Simulation summary

Formula & Case & Method & Remark & A_iso(¹⁷⁷Hf) [MHz] & ¹⁷⁷Hf anisotropic hyperfine parameter b (A∥ = a + 2b) [MHz] \\
\hline
m-HfO2 & (F_i + Nb_Hf) complex, charge -1, spin 1/2, about C1 symmetry, nucleus: Hf with 7 O at 2.05 to 2.26 Å, 3.42 Å from the atom with the most spin & DD-PBE0 on HSE06 geometries & hardly checked against measurements for such a metal; the isotropic part lacks core polarization & 8.80 & 0.64 \\